{"compound": "MnNiZn", "space_group": "Imm2, orthorhombic", "method": "r2SCAN", "interband ε2 (3 eV)": 16, "interband ε2 (5 eV)": 6.7}
{"compound": "C14 Laves phase TaFe2", "method": "r2SCAN", "interband ε2 (0.5 eV)": 73, "interband ε2 (0.75 eV)": 52, "interband ε2 (1 eV)": 43, "interband ε2 (1.25 eV)": 34, "interband ε2 (1.5 eV)": 31, "interband ε2 (2 eV)": 33}
{"compound": "Zr2Ni3Si5", "space_group": "Ibam, orthorhombic", "method": "r2SCAN", "interband ε2 (0.5 eV)": 67, "interband ε2 (0.75 eV)": 52, "interband ε2 (1 eV)": 41, "interband ε2 (1.25 eV)": 32, "interband ε2 (1.5 eV)": 26, "interband ε2 (2 eV)": 21}
{"compound": "Rh3InGa2", "space_group": "P4/mmm", "method": "r2SCAN", "interband ε2 (3 eV)": 12, "interband ε2 (5 eV)": 5.6}
{"compound": "SrCaGa2N2", "space_group": "P4mm, tetragonal", "method": "r2SCAN", "interband ε2 (3 eV)": 4.4, "interband ε2 (5 eV)": 7.4}
{"compound": "ordered Fe3Ge0.5Si0.5", "space_group": "P4/mmm, tetragonal", "method": "r2SCAN", "interband ε2 (0.5 eV)": 49, "interband ε2 (0.75 eV)": 35, "interband ε2 (1 eV)": 26, "interband ε2 (1.25 eV)": 25, "interband ε2 (1.5 eV)": 26, "interband ε2 (2 eV)": 24}
{"compound": "HfNiIrAl", "space_group": "F-43m, cubic", "method": "r2SCAN", "interband ε2 (0.5 eV)": 30, "interband ε2 (0.75 eV)": 97, "interband ε2 (1 eV)": 63, "interband ε2 (1.25 eV)": 19, "interband ε2 (1.5 eV)": 15, "interband ε2 (2 eV)": 14}
{"compound": "ordered ScGa0.5Al0.5", "space_group": "P4/mmm, tetragonal", "method": "r2SCAN", "interband ε2 (3 eV)": 16, "interband ε2 (5 eV)": 6.9}
{"compound": "SrPd12", "space_group": "I4/mmm, tetragonal", "method": "r2SCAN", "interband ε2 (0.5 eV)": 116, "interband ε2 (0.75 eV)": 57, "interband ε2 (1 eV)": 35, "interband ε2 (1.25 eV)": 33, "interband ε2 (1.5 eV)": 26, "interband ε2 (2 eV)": 19}
{"compound": "ZrTiMn", "space_group": "Imma, orthorhombic", "method": "r2SCAN", "interband ε2 (3 eV)": 13, "interband ε2 (5 eV)": 10}
{"compound": "InTa2S4", "space_group": "Imm2, orthorhombic", "method": "r2SCAN", "interband ε2 (3 eV)": 11, "interband ε2 (5 eV)": 9.2}
{"compound": "CaPtAs", "space_group": "P-6m2, hexagonal", "method": "r2SCAN", "interband ε2 (0.5 eV)": 18, "interband ε2 (0.75 eV)": 3.2, "interband ε2 (1 eV)": 3.4, "interband ε2 (1.25 eV)": 22, "interband ε2 (1.5 eV)": 21, "interband ε2 (2 eV)": 8.9}